{"formula": "HfZrMoSe6", "sg": "R3", "xc": "TPSS", "reflectance at 589 nm [%]": 37.54, "refractive index at 193 nm": 1.635, "extinction coefficient at 193 nm": 1.813}